Q: What does r2SCAN+rVV10 give for the band of the bend of GeH bonded to three Ge (2 modes per cell) at the reacting site before the step AsH3(g) → AsH2* + H* (at two bonded surface atoms (bare Ge and bare Ge)) on Ge(110) surface with all other sites capped by H (cell covering 1.4 square nanometres) (remark: not checked against measurements; this method's intensities are noisy on Si and Ge, and weak ones by twofold or more)?
A: The infrared band strength per cell for out-of-plane polarisation is 0.6 km/mol.

Q: What does r2SCAN+rVV10 give for the band of the antisymmetric N-H stretch of weakly hydrogen-bonded NH2 bonded to Si (one mode per cell) at the reacting site after the step N-MoCl4* + NH3 → N-MoCl3(NH2)* + HCl (earlier: MoCl5 binds at N-H and loses Cl as HCl; one surface proton had also moved) on β-Si₃N₄(0001) surface terminated with 6.0 NH₂ and 6.0 NH per nm² (cell covering 1.5 square nanometres) (remark: not checked against measurements; the product may have lower forms)?
A: The infrared band strength per cell for out-of-plane polarisation is 6.0 km/mol.

Task: estimate the r2SCAN+rVV10 result for the band of the skeletal bend at C bonded to C and three F (mixed with the skeletal bend at C bonded to C and two O; antisymmetric C-F stretch of CF bonded to C and two F; the 2nd highest in wavenumber of 4 such; one mode per cell) at the reacting site after the step OH* + CF3COOH → O2CCF3* + H2O on hydroxylated monoclinic HfO2(-111), with 2.3 terminal OH and 2.3 bridging OH per nm² (1.3 nm² cell) (remark: not checked against measurements; the product may have lower forms).
Answer: infrared band strength per cell for out-of-plane polarisation 0.5 km/mol

Q: What does PBEsol give for the band of the Si-Si stretch of SiH3 bonded to Si (one mode per cell) at the reacting site after the step Si2H6(g) → Si2H5* + H* (at the two atoms of one dimer (bare Si and bare Ge)) on Si(001)-2×1 with all other surface sites capped by H (cell covering 2.4 square nanometres) (remark: not checked against measurements; the product may have lower forms; rough, from few k-points)?
A: The in-plane infrared intensity I_x + I_y per cell is 1.6 km/mol.

Q: What does r2SCAN+rVV10 give for the band of the O-H stretch of OH bonded to Si (the lower in wavenumber of 2 such; one mode per cell) at the reacting site after the step O-Hf(C5H5)(NMe2)2* → O-HfH(C5H5)(NMe2)* + MeN=CH2 (earlier: HfCp(NMe2)3 binds at O-H and loses NMe2 as HNMe2) on SiO₂(101) (α-cristobalite, 4.9 single silanols/nm²) (cell covering 1.6 square nanometres) (remark: not checked against measurements; the product may have lower forms)?
A: The infrared band strength per cell for out-of-plane polarisation is 43 km/mol.

Q: What does rev-vdW-DF2 give for the band of the umbrella of CH3 bonded to three Ru (one mode per cell) at the reacting site before the step Me* + H* → CH4 (earlier: CH4 dissociates at a bond to H) on bare Ru(0001) (1.0 nm² cell) (remark: not checked against measurements)?
A: The infrared band strength per cell for out-of-plane polarisation is 18 km/mol.

Q: What does PBEsol give for the band of the O-H stretch of OH bonded to two Al (the higher in wavenumber of 2 such; 2 modes per cell) at the reacting site before the step O-H* + MoOCl4 → O-MoOCl3* + HCl on OH-terminated α-Al₂O₃(0001) with 15.3 bridging OH nm⁻² (cell covering 1.4 square nanometres) (remark: not checked against measurements; rough, from few k-points)?
A: The in-plane infrared intensity I_x + I_y per cell is 9.0 km/mol.